First-principles data

formula; symmetry; system; theory; remark; result
isolated Mo adatom on the bare MgO(100) surface; -; -; transition-state theory on HSE06//r2SCAN+rVV10 with r2SCAN+rVV10's prefactor; "the same calculation in r2SCAN+rVV10 missed its lab check on barriers; only a scale, as the barrier is under 3 kT"; single-path hopping rate in the most favorable direction at 400 °C 6.9e+10 s⁻¹
CoH(PF3)4* dissociation into CoH(PF3)3* and PF3* on the Co/Si-terminated CoSi(100) surface; -; -; RPBE//rev-vdW-DF2; "only an estimate, as no saddle converged; the reactant is unbound in this method, so this means little"; Ea from the adsorbed reactant 1.00 eV
zinc-blende phase of Al0.67Sc0.33N in which beryllium substitutes for 2.08% of the cations and oxygen for 2.08% of the anions; -; fully relaxed, single Al31Sc16BeN47O SQS; r2SCAN+rVV10; -; "average Bader charge per Al atom 2.48 e; average Bader charge per Sc atom 1.87 e; average Bader charge per Be atom 1.73 e; average Bader charge per N atom -2.28 e; average Bader charge per O atom -1.66 e"
HfZrO4; Pc; F on O's site next to interstitial H, polar orthorhombic phase, Hf and Zr in alternate (001) planes, charge -1, spin 1/2, on the O site with 1 Hf and 2 Zr at a mean 2.11 Å, about C1 symmetry, nucleus: Zr with 1 H at 2.04 Å, 6 O at 2.06 to 2.55 Å and 1 F at 2.50 Å, 3.51 Å from the atom with the most spin; HSE06; this charge is never the stable one; "spin-up minus spin-down electron count in the atom's Voronoi cell 0.246 electrons; integrated s spin density inside the atomic PAW sphere 0.023 electrons; integrated d spin density inside the atomic PAW sphere 0.180 electrons; f component of the site's PAW-sphere spin magnetisation 0.001 electrons"
reaction SiCl2SiCl3* → SiCl3* + SiCl2* on Si-terminated tetragonal MoSi2(112) precovered with 7.3 N per nm²; -; simulation cell of 1.24 nm² in the surface plane; r2SCAN+rVV10//rev-vdW-DF2; "the same calculation in rev-vdW-DF2 missed its lab check on clean surfaces' barriers; the surface itself rearranges; the layer rearranges into a lower form than its reference; the layer has a lower arrangement that the search missed; may include a further rebuilding of the surface; a lower path, on which other bonds change too, may exist"; reverse Ea relative to isolated adsorbed products 1.37 eV
isolated Kr⁰–Ir⁰ atom pair; -; lowest electronic state found, head-on collision, vs. center-of-mass energy; scalar-relativistic CCSD(T); "not checked against measurements; lacks spin-orbit coupling, which matters here"; "r_min at 1 eV 2.182 Å; r_min at 3 eV 1.946 Å; r_min at 10 eV 1.699 Å; r_min at 30 eV 1.453 Å; r_min at 100 eV 1.180 Å"
pristine Rh(111); -; "surface Rh atom (bonded to 9 Rh, and to C of the adsorbate; 0.1 Å above the adsorbate-free surface's top heavy atom) beside the adsorbed product of the step RuCp2 → Ru(C5H5)* + C5H5*, adsorption density 1.01 nm⁻²"; RPBE ΔSCF on r2SCAN+rVV10 geometries; "its lab check passed, but had no case like this; the product may have lower forms"; "Rh 3d5/2 core-electron binding energy (CEBE) from EF on a scale anchored to one measured line 307.01 eV; Rh 3d5/2 BE shift from the substrate signal -0.21 eV"
bare Ru(0001) surface; -; "reaction [C2H3O2]* + Ta(NMe2)5 → NMe2* + [C2H3O2]Ta(NMe2)4* (Ta(NMe2)5 = pentakis(dimethylamido)tantalum) at a full inhibitor layer of acetic acid (bound by AcOH → C2H3O2* + ½ H2; 7.6 per nm²), less one molecule per cell,, at a gas pressure of 10 Pa, in a 1.57 nm² simulation cell"; transition-state theory on optB88-vdW//r2SCAN+rVV10; "not checked against measurements; from a constrained structure, not a true saddle; the final products' energy is unknown; with estimated vibrations"; "common logarithm of the net per-site reaction rate in s⁻¹ at 150 °C, competition from other reactions ignored -40.5; common logarithm of the net per-site reaction rate in s⁻¹ at 250 °C, competition from other reactions ignored -34.1; common logarithm of the net per-site reaction rate in s⁻¹ at 350 °C, competition from other reactions ignored -29.7"
gas-phase reaction BMeCl2 → BMeCl + Cl; -; -; ωB97M(2)//PBE0-D3(BJ); not checked against measurements; bond dissociation enthalpy, ΔH_298 510.3 kJ mol⁻¹
amorphous In-Ga-Zn oxide (In:Ga:Zn = 5:1:6); -; "In atom (bonded to 5 O; 3.00 Å from the defect) at an O vacancy (charge +2; the missing O was bonded to 3 In; nearest metals In at 2.3 Å, In at 2.5 Å, In at 3.0 Å, In at 3.2 Å and In at 3.3 Å)"; HSE06 on r2SCAN geometries; "such values missed their lab check, which had only other elements; a learned potential made the glass; includes a lasting rearrangement of the glass"; indium-115 quadrupolar coupling C_Q 208 MHz
wurtzite AlN doped with 27.1% Sc on the cation sites; -; fully relaxed, single Al35Sc13N48 SQS; LDA; the same calculation in r2SCAN+rVV10 missed its lab check; k_t² 19.9 %
clean β2(2×4)-reconstructed GaAs(001); -; reaction H2S(g) → SH* + H* (dissociative adsorption) at the two atoms of one dimer (bare As and bare As), topmost dimer, cell area 2.55 nm²; transition-state theory on r2SCAN+rVV10; "this method missed its lab check on barriers; the saddle may be that of another motion"; "log10 r (r in s⁻¹ per free site), from the gas phase at 1 Torr and 400 °C -2.5; log10 r (r in s⁻¹ per free site), from the gas phase at 1 Torr and 550 °C -1.6; log10 r (r in s⁻¹ per free site), from the gas phase at 1 Torr and 700 °C -1.0; log10 of the rate constant in s⁻¹ from an intermediate at 400 °C 0.3; log10 of the rate constant in s⁻¹ from an intermediate at 550 °C 2.5; log10 of the rate constant in s⁻¹ from an intermediate at 700 °C 4.0"
ZrN; Fm-3m, no. 225; Na interstitial (Na_i); PBEsol on r2SCAN geometries; not checked against measurements; heat of solution of Na from bulk sodium 8.87 eV
AlB2-type TaB2; -; -; r2SCAN + Boltzmann transport; this method missed its lab check; "a-axis electron mean free path at 295 K, ρλ/ρph 5.04 nm; electron mean free path in the c direction at 295 K, as the ρλ product over the electron-phonon resistivity 4.91 nm; current-weighted electron mean free path along the a axis at 295 K 5.77 nm; current-weighted electron mean free path along the c axis at 295 K 5.67 nm"
gas-phase dissociative ionization e⁻ + GaMeI → GaMe⁺ + I + 2 e⁻; -; -; r2SCAN-D4//ωB97X-D3(BJ); not checked against measurements; reaction threshold energy from thermochemistry at 0 K 9.69 eV
gaseous Se(OH)2⁺; -; doublet, cation of: dihydroxoselenium; ωB97X-D3(BJ); -; "center-to-ligand d_min(Se–O) 1.695 Å; longest Se(center)–O(ligand) distance 1.715 Å; bond angle ∠(O–Se–O) 97 °"
P at the Σ9 (114)[1-10] symmetric tilt grain boundary in bcc W; -; most stable site, one solute atom per 0.85 nm²; r2SCAN; -; "solute-to-nearest-W distance for the P solute 2.40 Å; Bader partial charge of the P impurity atom -1.15 e; Voronoi volume VV of solute P 14.1 Å3"
Al2Cu; I4/mcm, no. 140; C interstitial (C_i), lowest-energy site, C coordinated by 4 Al, C from CH4 with H2 released; PBEsol on rescaled r2SCAN geometries; not checked against measurements; "dissolution energy neglecting zero-point vibrations 2.66 eV; dissolution energy with r2SCAN zero-point correction 2.11 eV"
gas-phase reaction [Sb(OMe)3]2 → 2 Sb(OMe)3; -; -; ωB97M(2)//PBE0-D3(BJ); not checked against measurements; ΔH_diss at 298 K 60.6 kJ mol⁻¹
the gas-phase ion-pair formation e⁻ + Co(C2Me2)(CO)(NO) → Co(C2Me2)(CO)⁺ + NO⁻ + e⁻; -; C2Me2: 2-butyne; B2GP-PLYP-D3(BJ)//ωB97X-D3(BJ); not checked against measurements; reaction threshold energy from thermochemistry at 0 K 7.70 eV
gas-phase reaction CoCp(CO) + B(OH)(OSiH3)2 → CoH(OB(OSiH3)2)Cp(CO); -; "second reactant: a molecular model of boron's hydroxyl; surface modeled: silica"; PW6B95-D3(BJ)//ωB97X-D3(BJ); not checked against measurements; ΔrH(298 K) 31.6 kJ mol⁻¹
α-quartz SiO2; -; C–vacancy defect pair (CSi–VO), charge +1, spin 1/2, about C1 symmetry, nucleus: O with 1 C at 1.27 Å and 1 Si at 1.70 Å, 3.95 Å from the atom with the most spin; DD-PBE0 on HSE06 geometries; this charge is never the stable one; "isotropic ¹⁷O HFCC -3.64 MHz; b(¹⁷O) in A∥ = a + 2b -0.84 MHz; oxygen-17 quadrupole coupling constant (QCC) -9.94 MHz; spin-up minus spin-down electron count in the atom's Voronoi cell 0.015 electrons"
a Si dangling bond (backed by two N and one O) near the interface of Si2N2O on Si(001); -; 3.4 Å into the amorphous Si2N2O from interface 2, total charge 0, reaction: Si-F + H2O → Si-OH + HF; HSE06 + transition-state theory with a kT/h prefactor; "one path at one site in one model; the end differs between HSE06 and r2SCAN; not checked against measurements"; "decadic logarithm of the ZPVE-corrected rate constant of the reverse reaction in s⁻¹ at 125 °C -3.3; decadic logarithm of the ZPVE-corrected rate constant of the reverse reaction in s⁻¹ at 400 °C 3.5"
CH3NCH2 adsorbed on the Co(0001) surface; -; -; detailed balance with unit sticking on r2SCAN+rVV10//rev-vdW-DF2; the same calculation in rev-vdW-DF2 missed its lab check on binding energies; "log10 of the desorption rate constant in s⁻¹ at 200 °C 0.2; log10 of the desorption rate constant in s⁻¹ at 300 °C 3.3; log10 of the desorption rate constant in s⁻¹ at 400 °C 5.4"